CdBeTe₂ [Pmn2₁, no. 31]; r2SCAN+rVV10 shifted to the HSE06 gap; n(0) 2.67; electronic contribution to the dielectric constant 7.14; index of refraction at 589 nm 2.91; zero-frequency electronic birefringence Δn(0) 0.112; birefringence value (Δn) at λ = 589 nm 0.146; threshold energy for direct absorption of 1 per micrometer 2.73 eV
BaCaGaF₇ [P2/c, no. 13]; r2SCAN shifted to the HSE06 gap; n(0) 1.49; electronic contribution to the dielectric constant 2.23; index of refraction at 589 nm 1.50; zero-frequency electronic birefringence Δn(0) 0.010; birefringence value (Δn) at λ = 589 nm 0.011; Abbe coefficient 100
ScPS₄ [P2₁/c, no. 14]; r2SCAN+rVV10 shifted to the HSE06 gap; n(0) 2.41; electronic contribution to the dielectric constant 5.80; index of refraction at 589 nm 2.54; zero-frequency electronic birefringence Δn(0) 0.197; birefringence value (Δn) at λ = 589 nm 0.243; Abbe coefficient 13
SrCuZn₂F₈ [Cmmm, no. 65]; r2SCAN shifted to the HSE06 gap; n(0) 1.46; electronic contribution to the dielectric constant 2.13; index of refraction at 589 nm 1.47; zero-frequency electronic birefringence Δn(0) 0.052; birefringence value (Δn) at λ = 589 nm 0.054; Abbe coefficient 88
C₆H₁₂O₂N₂ [P-1, no. 2]; r2SCAN+rVV10 shifted to the HSE06 gap; n(0) 1.63; electronic contribution to the dielectric constant 2.66; index of refraction at 589 nm 1.65; zero-frequency electronic birefringence Δn(0) 0.196; birefringence value (Δn) at λ = 589 nm 0.208; Abbe coefficient 58
GdVO₃ [P-1, no. 2]; r2SCAN+U shifted to the HSE06 gap; n(0) 2.10; electronic contribution to the dielectric constant 4.40; index of refraction at 589 nm 2.16; zero-frequency electronic birefringence Δn(0) 0.103; birefringence value (Δn) at λ = 589 nm 0.128; Abbe coefficient 19
In₂MoO₄(TeO₃)₂ [P2₁/c, no. 14]; r2SCAN+rVV10 shifted to the HSE06 gap; n(0) 2.17; electronic contribution to the dielectric constant 4.69; index of refraction at 589 nm 2.24; zero-frequency electronic birefringence Δn(0) 0.150; birefringence value (Δn) at λ = 589 nm 0.178; Abbe coefficient 21
Na4Au2AsP [Amm2]; r2SCAN shifted to the HSE06 gap; n(0) 3.43; electronic contribution to the dielectric constant 11.8; index of refraction at 589 nm 2.67; zero-frequency electronic birefringence Δn(0) 1.584; birefringence value (Δn) at λ = 589 nm 2.277; threshold energy for direct absorption of 1 per micrometer 1.07 eV
Tl₄AlF₇ [C2/m, no. 12]; r2SCAN+rVV10 shifted to the HSE06 gap; n(0) 1.89; electronic contribution to the dielectric constant 3.57; index of refraction at 589 nm 1.95; zero-frequency electronic birefringence Δn(0) 0.135; birefringence value (Δn) at λ = 589 nm 0.165; Abbe coefficient 20
KV₄O₈ [C2/m, no. 12]; r2SCAN+U shifted to the HSE06 gap; n(0) 2.57; electronic contribution to the dielectric constant 6.59; index of refraction at 589 nm 2.49; zero-frequency electronic birefringence Δn(0) 0.274; birefringence value (Δn) at λ = 589 nm 0.685; threshold energy for direct absorption of 1 per micrometer 1.57 eV
C7H8N4 [P21212]; r2SCAN+rVV10 shifted to the HSE06 gap; n(0) 1.73; electronic contribution to the dielectric constant 2.98; index of refraction at 589 nm 1.76; zero-frequency electronic birefringence Δn(0) 0.193; birefringence value (Δn) at λ = 589 nm 0.211; Abbe coefficient 36
RbKAgBi [Amm2, no. 38]; r2SCAN+rVV10 shifted to the HSE06 gap; n(0) 2.81; electronic contribution to the dielectric constant 7.89; index of refraction at 589 nm 4.29; zero-frequency electronic birefringence Δn(0) 0.576; birefringence value (Δn) at λ = 589 nm 1.501; threshold energy for direct absorption of 1 per micrometer 1.80 eV
Rb₂WCl₄F₂ [C2/m, no. 12]; r2SCAN+U+rVV10 shifted to the HSE06 gap; n(0) 1.79; electronic contribution to the dielectric constant 3.20; index of refraction at 589 nm 1.83; zero-frequency electronic birefringence Δn(0) 0.143; birefringence value (Δn) at λ = 589 nm 0.172; threshold energy for direct absorption of 1 per micrometer 3.48 eV
YFePoO6 [P-31c]; r2SCAN+U shifted to the HSE06 gap; n(0) 2.10; electronic contribution to the dielectric constant 4.41; index of refraction at 589 nm 2.19; zero-frequency electronic birefringence Δn(0) 0.117; birefringence value (Δn) at λ = 589 nm 0.135; Abbe coefficient 14
CuMgCl₃ [P2₁/m, no. 11]; r2SCAN+rVV10 shifted to the HSE06 gap; n(0) 1.79; electronic contribution to the dielectric constant 3.22; index of refraction at 589 nm 1.82; zero-frequency electronic birefringence Δn(0) 0.060; birefringence value (Δn) at λ = 589 nm 0.066; Abbe coefficient 40
Ca₅N₂Se₂ [C2/m, no. 12]; r2SCAN shifted to the HSE06 gap; n(0) 2.30; electronic contribution to the dielectric constant 5.29; index of refraction at 589 nm 2.52; zero-frequency electronic birefringence Δn(0) 0.065; birefringence value (Δn) at λ = 589 nm 0.064; threshold energy for direct absorption of 1 per micrometer 2.43 eV
TlHgAsS₃ [Cmce, no. 64]; r2SCAN+rVV10 shifted to the HSE06 gap; n(0) 2.73; electronic contribution to the dielectric constant 7.46; index of refraction at 589 nm 3.02; zero-frequency electronic birefringence Δn(0) 0.025; birefringence value (Δn) at λ = 589 nm 0.090; threshold energy for direct absorption of 1 per micrometer 2.49 eV
CsAgSiAs₂ [Cmme, no. 67]; r2SCAN+rVV10 shifted to the HSE06 gap; n(0) 2.84; electronic contribution to the dielectric constant 8.06; index of refraction at 589 nm 3.11; zero-frequency electronic birefringence Δn(0) 0.648; birefringence value (Δn) at λ = 589 nm 0.784; threshold energy for direct absorption of 1 per micrometer 1.13 eV
K2VF5·H2O [C2/c]; r2SCAN+U shifted to the HSE06 gap; n(0) 1.44; electronic contribution to the dielectric constant 2.07; index of refraction at 589 nm 1.45; zero-frequency electronic birefringence Δn(0) 0.045; birefringence value (Δn) at λ = 589 nm 0.047; Abbe coefficient 79
Bi₂GaTaO₇ [Imma, no. 74]; r2SCAN shifted to the HSE06 gap+SOC; n(0) 2.47; electronic contribution to the dielectric constant 6.08; index of refraction at 589 nm 2.61; zero-frequency electronic birefringence Δn(0) 0.100; birefringence value (Δn) at λ = 589 nm 0.124; Abbe coefficient 13
SrInAlTe₄ [P4/nbm, no. 125]; r2SCAN+rVV10 shifted to the HSE06 gap; n(0) 2.75; electronic contribution to the dielectric constant 7.57; index of refraction at 589 nm 3.26; zero-frequency electronic birefringence Δn(0) 0.313; birefringence value (Δn) at λ = 589 nm 0.402; threshold energy for direct absorption of 1 per micrometer 1.81 eV
CuMn2(PO4)3 [P-1]; r2SCAN+U shifted to the HSE06 gap; n(0) 1.97; electronic contribution to the dielectric constant 3.87; index of refraction at 589 nm 2.09; zero-frequency electronic birefringence Δn(0) 0.102; birefringence value (Δn) at λ = 589 nm 0.122; threshold energy for direct absorption of 1 per micrometer 2.63 eV
BaNi(PO4)2 [P-3]; r2SCAN+U shifted to the HSE06 gap; n(0) 2.19; electronic contribution to the dielectric constant 4.79; index of refraction at 589 nm 2.50; zero-frequency electronic birefringence Δn(0) 0.065; birefringence value (Δn) at λ = 589 nm 0.101; Abbe coefficient 2.9
InCr₃Se₃ [P6₃/m, no. 176]; r2SCAN shifted to the HSE06 gap; n(0) 3.28; electronic contribution to the dielectric constant 10.8; index of refraction at 589 nm 3.68; zero-frequency electronic birefringence Δn(0) 0.265; birefringence value (Δn) at λ = 589 nm 0.464; threshold energy for direct absorption of 1 per micrometer 1.39 eV
K₇NbAs₄ [Pmn2₁, no. 31]; r2SCAN+rVV10 shifted to the HSE06 gap; n(0) 2.50; electronic contribution to the dielectric constant 6.26; index of refraction at 589 nm 3.46; zero-frequency electronic birefringence Δn(0) 0.046; birefringence value (Δn) at λ = 589 nm 0.209; threshold energy for direct absorption of 1 per micrometer 1.96 eV
C13H9Fe2NO6S [P-1]; r2SCAN+rVV10 shifted to the HSE06 gap; n(0) 1.93; electronic contribution to the dielectric constant 3.71; index of refraction at 589 nm 2.02; zero-frequency electronic birefringence Δn(0) 0.163; birefringence value (Δn) at λ = 589 nm 0.230; Abbe coefficient 12
CaPtNpO₆ [P-31c, no. 163]; r2SCAN shifted to the HSE06 gap; n(0) 2.26; electronic contribution to the dielectric constant 5.13; index of refraction at 589 nm 2.38; zero-frequency electronic birefringence Δn(0) 0.280; birefringence value (Δn) at λ = 589 nm 0.339; Abbe coefficient 14
C₁₆H₁₂O [P-1, no. 2]; r2SCAN+rVV10 shifted to the HSE06 gap; n(0) 1.84; electronic contribution to the dielectric constant 3.39; index of refraction at 589 nm 1.90; zero-frequency electronic birefringence Δn(0) 0.408; birefringence value (Δn) at λ = 589 nm 0.478; Abbe coefficient 18
MnGa2Se2S2 [C2]; r2SCAN shifted to the HSE06 gap; n(0) 2.40; electronic contribution to the dielectric constant 5.77; index of refraction at 589 nm 2.54; zero-frequency electronic birefringence Δn(0) 0.025; birefringence value (Δn) at λ = 589 nm 0.031; Abbe coefficient 13
Sr₂BiMnS₅ [Cmc2₁, no. 36]; r2SCAN shifted to the HSE06 gap; n(0) 2.93; electronic contribution to the dielectric constant 8.60; index of refraction at 589 nm 2.77; zero-frequency electronic birefringence Δn(0) 0.301; birefringence value (Δn) at λ = 589 nm 0.259; threshold energy for direct absorption of 1 per micrometer 0.91 eV
BaSrSn [F-43m]; r2SCAN shifted to the HSE06 gap; n(0) 3.17; electronic contribution to the dielectric constant 10.1; index of refraction at 589 nm 4.10; threshold energy for direct absorption of 1 per micrometer 0.74 eV; calculated absorption onset relative to the band gap 0.03 eV; threshold energy for direct absorption of 10 per micrometer 1.78 eV
K₃Bi₃TiS₈ [R-3m, no. 166]; r2SCAN+rVV10 shifted to the HSE06 gap; n(0) 2.82; electronic contribution to the dielectric constant 7.97; index of refraction at 589 nm 4.20; zero-frequency electronic birefringence Δn(0) 0.598; birefringence value (Δn) at λ = 589 nm 2.342; threshold energy for direct absorption of 1 per micrometer 2.02 eV